Simulation summary

* initially clean Cu2O(111) with 7.3 adsorbed HBr molecules per nm², 1.24 nm² cell: r²SCAN+rVV10 (remark: a rebuilt layer, which a real surface needn't reach; from a provisional projection) mean Br-Cu ICOHP for added bromine bonded to 2 Cu -1.87 eV, average covalent bond order ICOBI between Br and Cu for newly added Br bonded to 2 Cu 0.31